MgAuGaSe3 (Cm, #8), at the lattice parameters of MgAgGaSe3 by TM -> density of states within about 0.2 eV of the Fermi energy 0.035 states/eV per atom
V3Mo (Fm-3m, #225) by LAK -> density of states within about 0.2 eV of the Fermi energy 1.450 states/eV per atom, mean carrier speed at the Fermi energy 4.077 10⁵ m/s
SrRhGa (P4/nmm, #129), ε_biax = -1.5% in the (001) plane by DFT-LDA -> density of states within about 0.2 eV of the Fermi energy 0.352 states/eV per atom, strain energy per atom 4.215 meV atom⁻¹, mean in-plane stress σ∥ (positive = tensile) -1.945 GPa
ordered MoSe0.5Te1.5 (Pm, #6), +3% [100] uniaxial strain, lateral dimensions fixed by rVV10 -> density of states within about 0.2 eV of the Fermi energy 0.408 states/eV per atom, strain energy per atom 9.507 meV atom⁻¹, applied uniaxial stress (σ > 0 for tension) 3.694 GPa
Sr2Cu2In (Immm, #71) by HSE12s -> density of states within about 0.2 eV of the Fermi energy 0.403 states/eV per atom
Ti3NbNi2 (Fmm2) by HSE06 hybrid DFT -> density of states within about 0.2 eV of the Fermi energy 0.796 states/eV per atom
Ta8Al (I4/mmm, #139), ε_biax = +1% in the (001) plane by r2SCAN+SOC -> density of states within about 0.2 eV of the Fermi energy 1.025 states/eV per atom, strain energy per atom 2.355 meV atom⁻¹, mean in-plane stress σ∥ (positive = tensile) 1.858 GPa
TaZrN (P4/nmm, #129) by BLYP -> density of states within about 0.2 eV of the Fermi energy 0.683 states/eV per atom